Simulation summary

We ran r²SCAN+D3(BJ) on monoclinic Al3As2Ga3P4 (Cm, No. 8) (remark: doubtful: it includes the strain energy of another functional's geometry) and found that its E_mix (ref. AlGaAs2 and AlGaP2, both Cm) is -0.090 meV/atom.